optPBE-vdW gives LuHfTi2N4 [P2/m] a density of states within about 0.2 eV of the Fermi level of 0.397 states/eV per atom. DFT (PBEsol) predicts that In2CuCrS4 [Amm2] has a density of states within about 0.2 eV of the Fermi level of 0.258 states/eV per atom, a spin polarisation near the Fermi level of 31.35 % and a largest spin moment on one atom of 3.733 μB. SCAN gives La3RuSn [Pm-3m] a density of states within about 0.2 eV of the Fermi level of 0.515 states/eV per atom. DFT (r2SCAN) gives MnFe2Al3 [Cmmm] (on the lattice of MnFe2Ga3) a density of states within about 0.2 eV of the Fermi level of 0.515 states/eV per atom, a spin polarisation near the Fermi level of -29.66 % and a largest spin moment on one atom of 2.836 μB. DFT (PBEsol) gives Mn4Fe2PbAs [P-4m2] (remark: doubtful) a density of states within about 0.2 eV of the Fermi level of 0.695 states/eV per atom, a spin polarisation near the Fermi level of 56.10 % and a largest spin moment on one atom of 3.007 μB. DFT (LDA) gives Zr3SSe3Te2 [P3m1] (+2.4% (0001) biaxial strain) a density of states within about 0.2 eV of the Fermi level of 0.209 states/eV per atom. hybrid DFT (HSE06) gives CaCuAsF [P4/nmm] (uniaxial strain ∥ [100]: +1%, transverse dimensions constant) a density of states within about 0.2 eV of the Fermi level of 0.182 states/eV per atom, an energy relative to the unstrained cell of 0.602 meV/atom and a uniaxial stress, positive in tension of 1.029 GPa. DFT (r2SCAN) gives Nb2NiPt [P2/m] (+1.5% (001) biaxial strain, out-of-plane dimension fixed) a density of states within about 0.2 eV of the Fermi level of 0.973 states/eV per atom, an energy relative to the unstrained cell of 10.01 meV/atom and a mean in-plane stress, positive in tension of 7.100 GPa. DFT (r2SCAN) gives Zr3PtNiAgAl3 [P-6] a density of states within about 0.2 eV of the Fermi level of 0.553 states/eV per atom, a shear modulus (Hill average) of 58.87 GPa, a Young's modulus (Hill average) of 155.2 GPa, an elastic constant C11 of 210.2 GPa, an elastic constant C12 of 94.72 GPa and an elastic constant C13 of 124.7 GPa. TM predicts that Ta7Mo [I4/mmm] has a density of states within about 0.2 eV of the Fermi level of 1.196 states/eV per atom. WC gives BaLaTi2O6 [P4/mmm] (at 20 gigapascals) a density of states within about 0.2 eV of the Fermi level of 0.234 states/eV per atom. optB88-vdW gives Zr3TiC2Pb2 [P3m1] a density of states within about 0.2 eV of the Fermi level of 0.500 states/eV per atom. DFT (r2SCAN) predicts that ordered PdS0.5Se0.5 [P-4m2] has a density of states within about 0.2 eV of the Fermi level of 0.265 states/eV per atom and a mean Fermi velocity of 1.981 10⁵ m/s. hybrid DFT (HSE06) predicts that ZnAg [Fd-3m] has a density of states within about 0.2 eV of the Fermi level of 0.221 states/eV per atom. optPBE-vdW predicts that NbV2P [Cmcm] (-3% (001) biaxial strain) has a density of states within about 0.2 eV of the Fermi level of 0.579 states/eV per atom. BEEF-vdW predicts that MoSnS2Te2 [P-3m1] (remark: doubtful) has a density of states within about 0.2 eV of the Fermi level of 0.651 states/eV per atom. MN15-L gives Pt3In [I4/mmm] a density of states within about 0.2 eV of the Fermi level of 0.715 states/eV per atom and a mean Fermi velocity of 4.180 10⁵ m/s. DFT (LDA) gives SrCoCuGa2 [P4/mmm] a density of states within about 0.2 eV of the Fermi level of 0.414 states/eV per atom. vdW-DF-cx gives TiTaMoCo [Imm2] a density of states within about 0.2 eV of the Fermi level of 1.118 states/eV per atom, a mean Fermi velocity of 2.546 10⁵ m/s, a spin polarisation near the Fermi level of 14.96 % and a largest spin moment on one atom of 0.844 μB. TPSS predicts that Pd2CuGe [Fm-3m] (lattice parameters set to Pd2CuSn values) has a density of states within about 0.2 eV of the Fermi level of 0.584 states/eV per atom and a mean Fermi velocity of 5.891 10⁵ m/s. r2SCAN+D3(BJ)-ATM predicts that SrZnSn [P-6m2] has a density of states within about 0.2 eV of the Fermi level of 0.369 states/eV per atom. HISS+SOC predicts that Hf3Ti3CoSeS [P-6] (+1.6% (0001) biaxial strain, out-of-plane dimension fixed) has a density of states within about 0.2 eV of the Fermi level of 0.378 states/eV per atom. MS2 predicts that Y2Ga2Ge2N [I4/mmm] has a density of states within about 0.2 eV of the Fermi level of 0.368 states/eV per atom. hybrid DFT (HSE06) predicts that Ti2Cu4Ni2B [I4/mmm] has a density of states within about 0.2 eV of the Fermi level of 0.711 states/eV per atom.